Calculated properties

Within r2SCAN+rVV10//rev-vdW-DF2, the reaction MoO2(acac)2* → MoO(acac)2* + O* on Mo(110) precovered with 9.1 NH per nm² (1.75 nm² cell, acac: acetylacetonate) (remark: the same calculation in rev-vdW-DF2 missed its lab check on clean surfaces' barriers; the layer has a lower arrangement that the search missed; the barrier may be too high, as the path starts above the reactants' lowest state; the layer rearranges into a higher form than its reference, and a lower one may exist; it binds differently on the clean surface) is found to have a TS energy shift, covered minus clean surface, gas-referenced of 3.34 eV. Within RPBE//rev-vdW-DF2, the reaction AlH3(N(CH3)3)* → AlH3* + N(CH3)3* on Al-terminated Al3Ti(110) precovered with 15.0 F per nm² (supercell area of 1.4 nm²) (remark: the surface itself rearranges; counts from the reactant's rearranged layer; may include a further rebuilding of the surface; it binds differently on the clean surface) is found to have a TS energy shift, covered minus clean surface, gas-referenced of 1.53 eV. the reaction Ru(CH2CHCHCH2)(CO)3* → Ru(CO)3* + CH2CHCHCH2* on Ru(0001) precovered with 7.5 CO per nm² (1.59 nm² cell) was studied in RPBE//rev-vdW-DF2 (remark: the saddle has no imaginary mode on a rigid slab; it binds differently on the clean surface), where its TS energy shift, covered minus clean surface, gas-referenced equals 3.94 eV. Ta(CH3)3Cl2* → Ta(CH3)3Cl* + Cl* over Al-terminated Al3Ta(110) in the presence of 3.6 CH3CH(CH2)CH3 per nm² (supercell area of 1.4 nm²) was studied in r2SCAN+rVV10//rev-vdW-DF2 (remark: the same calculation in rev-vdW-DF2 missed its lab check on clean surfaces' barriers; the barrier may be too high, as the path starts above the reactants' lowest state; the saddle has no imaginary mode on a rigid slab; the layer rearranges into a higher form than its reference, and a lower one may exist; it binds differently on the clean surface), where its TS energy shift, covered minus clean surface, gas-referenced equals 0.73 eV. Within rev-vdW-DF2, SiH4* → SiH3* + H* on tetragonal WSi2(112), Si-terminated, 4.8 CH3 nm⁻² precoverage (supercell area of 1.24 nm²) (remark: this method missed its lab check on clean surfaces' barriers; the saddle is mainly another motion than the bond's breaking; it binds differently on the clean surface) is found to have a TS energy shift, covered minus clean surface, gas-referenced of 0.36 eV. the elementary step Ir(MeNC(Me)NMe)(CO)2* → Ir(CH3NC(CH3)NCH2)(CO)2* + H* on a CO-precovered (5.6 nm⁻²) Ir(111) slab (1.61 nm² cell, Me-amd: N,N'-dimethylacetamidinate) was studied in rev-vdW-DF2 (remark: this method missed its lab check on clean surfaces' barriers; it binds differently on the clean surface), where its TS energy shift, covered minus clean surface, gas-referenced equals 1.23 eV. Within r2SCAN+rVV10//rev-vdW-DF2, the dissociation of adsorbed Si3H8 into adsorbed SiH3SiH2SiH2 and H on the F-covered, Si-terminated NbSi2(10-12) surface (16.3 F nm⁻²) (supercell area of 1.53 nm²) (remark: the same calculation in rev-vdW-DF2 missed its lab check on clean surfaces' barriers; the layer has a lower arrangement that the search missed; the barrier may be far too high, as the path may not begin at the reactant's lowest pose; the surface itself rearranges; counts from the reactant's rearranged layer; the top may be too high, as its layer is in a higher form than the reactant's; may include a further rebuilding of the surface; it binds differently on the clean surface) is found to have a TS energy shift, covered minus clean surface, gas-referenced of 3.20 eV. the reaction Pt(CH3)3(Cp)* → Pt(CH2)(CH3)2(Cp)* + H* on Si-terminated PtSi(011) (axes b < a < c) precovered with 5.7 I per nm² (1.58 nm² cell) was studied in RPBE//rev-vdW-DF2 (remark: it binds differently on the clean surface), where its TS energy shift, covered minus clean surface, gas-referenced equals 1.96 eV. the reaction Al(CH3)2Cl* → Al(CH3)2* + Cl* on Al-terminated θ-CuAl2(001) precovered with 2.2 hfac per nm² (1.83 nm² cell, hfac: hexafluoroacetylacetonate) was studied in RPBE//rev-vdW-DF2 (remark: the layer has a lower arrangement that the search missed; the surface itself rearranges; counts from the reactant's rearranged layer; the top may be too high, as its layer is in a higher form than the reactant's; the search may have missed a lower arrangement of the layer; it binds differently on the clean surface; the clean surface's cell may differ in width), where its TS energy shift, covered minus clean surface, gas-referenced equals 1.68 eV. Within optB88-vdW//rev-vdW-DF2, the reaction Si2Cl6* → 2 SiCl3* on Ni-terminated δ-Ni2Si(100) (axes b < a < c) precovered with 3.8 Cl per nm² (supercell area of 1.05 nm²) (remark: the same calculation in rev-vdW-DF2 missed its lab check on clean surfaces' barriers; the barrier may be too high, as the path starts above the reactants' lowest state; the surface itself rearranges; the layer rearranges into a higher form than its reference, and a lower one may exist; only an estimate, as no saddle converged; the clean surface's value is doubtful) is found to have a TS energy shift, covered minus clean surface, gas-referenced of 0.00 eV. Within RPBE//rev-vdW-DF2, the reaction Rh(acac)3* → Rh(acac)2* + acac* on Rh(111) precovered with 23.5 B per nm² (1.57 nm² cell, acac: acetylacetonate) (remark: the layer has a lower arrangement that the search missed; the surface itself rearranges; the search may have missed a lower arrangement of the layer; DFT didn't follow the whole path; it binds differently on the clean surface; the clean surface's value is doubtful) is found to have a TS energy shift, covered minus clean surface, gas-referenced of -0.60 eV. Within rev-vdW-DF2, the reaction Co(Me-amd)2* → Co(CH3NC(CH2)NCH3)(Me-amd)* + H* on Si-terminated CoSi2(111) precovered with 6.1 Co per nm² (1.49 nm² cell, Me-amd: N,N'-dimethylacetamidinate) (remark: this method missed its lab check on clean surfaces' barriers; the program warned about an electronic state; the clean surface was searched harder than the layer; it binds differently on the clean surface) is found to have a TS energy shift, covered minus clean surface, gas-referenced of -0.11 eV. Within r2SCAN+rVV10//rev-vdW-DF2, the reaction Ni(iPr-amd)2* → Ni(iPr-amd)* + iPr-amd* on Ni/Si-terminated NiSi(111) precovered with 0.6 iPr-amd per nm² (1.54 nm² cell, iPr-amd: N,N'-diisopropylacetamidinate) (remark: the same calculation in rev-vdW-DF2 missed its lab check on clean surfaces' barriers; the surface itself rearranges; the layer rearranges into a higher form than its reference, and a lower one may exist; the clean surface was searched harder than the layer; DFT didn't follow the whole path; it binds differently on the clean surface; the clean surface's value is doubtful) is found to have a TS energy shift, covered minus clean surface, gas-referenced of 1.57 eV. the surface step SiH3CH3* → CH3* + SiH3* on Si-terminated tetragonal MoSi2(112) with a preadsorbed F coverage of 16.9 nm⁻² (supercell area of 1.24 nm²) was studied in RPBE//rev-vdW-DF2 (remark: the layer has a lower arrangement that the search missed; the surface itself rearranges; the layer rearranges into a higher form than its reference, and a lower one may exist; may include a further rebuilding of the surface; the clean surface was searched harder than the layer; it binds differently on the clean surface), where its TS energy shift, covered minus clean surface, gas-referenced equals 2.94 eV. Within optB88-vdW//rev-vdW-DF2, the reaction AlH3(N(CH3)3)* → AlH3* + N(CH3)3* on Al-terminated RuAl(100) precovered with 2.5 Me-amd per nm² (1.61 nm² cell, Me-amd: N,N'-dimethylacetamidinate) (remark: the same calculation in rev-vdW-DF2 missed its lab check on clean surfaces' barriers; only an estimate, as no saddle converged; the clean surface's cell may differ in width) is found to have a TS energy shift, covered minus clean surface, gas-referenced of 0.09 eV. the reaction AlH(CH3)2* → Al(CH3)2* + H* on Al-terminated γ-TiAl(110) precovered with 17.5 F per nm² (supercell area of 1.37 nm²) was studied in RPBE//rev-vdW-DF2 (remark: the layer has a lower arrangement that the search missed; the barrier may be too high, as the path starts above the reactants' lowest state; the surface itself rearranges; the layer rearranges into a higher form than its reference, and a lower one may exist; the search may have missed a lower arrangement of the layer; may include a further rebuilding of the surface; it binds differently on the clean surface), where its TS energy shift, covered minus clean surface, gas-referenced equals 1.72 eV. Within optB88-vdW//rev-vdW-DF2, the reaction Ta(CH3)3Cl2* → Ta(CH2)(CH3)2Cl2* + H* on Si-terminated TaSi2(10-12) precovered with 7.9 Cl per nm² (1.53 nm² cell) (remark: the same calculation in rev-vdW-DF2 missed its lab check on clean surfaces' barriers; the surface itself rearranges; counts from the reactant's rearranged layer; the top may be too high, as its layer is in a higher form than the reactant's; may include a further rebuilding of the surface; it binds differently on the clean surface) is found to have a TS energy shift, covered minus clean surface, gas-referenced of 2.33 eV. Rh(C2H4)2* dissociation to Rh(C2H4)* and C2H4* on Al–Rh-terminated RhAl(110) with an adlayer of 11.9 Al atoms nm⁻² (supercell area of 1.01 nm²) was studied in r2SCAN+rVV10//rev-vdW-DF2 (remark: the same calculation in rev-vdW-DF2 missed its lab check on clean surfaces' barriers; it binds differently on the clean surface), where its TS energy shift, covered minus clean surface, gas-referenced equals -1.88 eV. Within optB88-vdW//rev-vdW-DF2, the transfer of one hydrogen atom from AlH(CH3)2* to the surface, leaving Al(CH3)2*, on Cl-modified IrAl(110) (Al/Ir-terminated, 7.8 preadsorbed Cl/nm²) (supercell area of 1.02 nm²) (remark: the same calculation in rev-vdW-DF2 missed its lab check on clean surfaces' barriers; the saddle has no imaginary mode on a rigid slab; the layer rearranges into a higher form than its reference, and a lower one may exist; the clean surface was searched harder than the layer; the saddle is mainly another motion than the bond's breaking; it binds differently on the clean surface; the clean surface's value is doubtful) is found to have a TS energy shift, covered minus clean surface, gas-referenced of 0.83 eV. the dissociation of adsorbed SiH2Cl2 into adsorbed SiHCl2 and H on CO-precovered Co/Si-terminated CoSi(100) (3.4 CO/nm²) (supercell area of 1.17 nm²) was studied in r2SCAN+rVV10//rev-vdW-DF2 (remark: the same calculation in rev-vdW-DF2 missed its lab check on clean surfaces' barriers; the slab's lower magnetic state isn't used; the clean surface's value is doubtful), where its TS energy shift, covered minus clean surface, gas-referenced equals -0.10 eV.